DFT results

compound & symmetry & case & observed & functional & remark & electron effective mass m* [m0] \\
\hline
Y2WO6 & C2/m & - & - & GGA-PBEsol & doubtful & 1.43 \\
C26H18Se2 & P-1 & - & - & DFT-LDA & doubtful & 8.96 \\
Pb$_{2}$STe & I$\bar{4}$2d & - & - & GLLB-SC & doubtful & 0.50 \\
In2HfBr2I4 & C2/m & -3% biaxial strain in the (100) plane & - & HSE & doubtful & 0.98 \\
CaHfN$_{2}$O$_{8}$ & P$\bar{3}$ & at the lattice parameters of SrHfN$_{2}$O$_{8}$ & - & HSE & doubtful & 3.49 \\
AuP$_{2}$ScSe$_{6}$ & P$\bar{3}$1c & - & - & r2SCAN-L & - & 0.32 \\
BaH$_{4}$O$_{4}$P$_{2}$ & Ccce & - & - & HSE06+D3(BJ) & - & 0.71 \\
C$_{2}$KO$_{2}$Rb & Cmcm & uniaxial strain ∥ [010]: +1.5% & - & GGA-PBEsol & - & 0.65 \\
C10H12P2O4 & P-1 & - & - & r2SCAN+D4 & - & 1.57 \\
As$_{3}$Na$_{2}$Pb$_{4}$Rb$_{2}$Sb & Cm & biaxially strained by -1% in the (001) plane & - & HSE & doubtful & 0.24 \\
Kr & Im$\bar{3}$m & - & Kr (solid, Fm-3m): electron mass 0.5 m_e (from Wannier series of methyl iodide impurity, impurity absorption spectra) & DFT-LDA & - & 0.40 \\
CdN$_{2}$Ti & P3m1 & - & - & GGA-PBEsol & - & 0.28 \\
Ag$_{2}$BaHfS$_{2}$SeTe & P1 & - & - & r²SCAN & - & 0.94 \\
CdZn3O4 & Cm & - & - & LAK & - & 0.17 \\
AlGaN$_{2}$ & Cm & biaxially strained by -0.75% in the (100) plane & - & GGA-PBEsol & - & 0.25 \\
C4H7I2NTe2 & Cc & +2.4% uniaxial strain along [001] & - & HSE & doubtful & 1.81 \\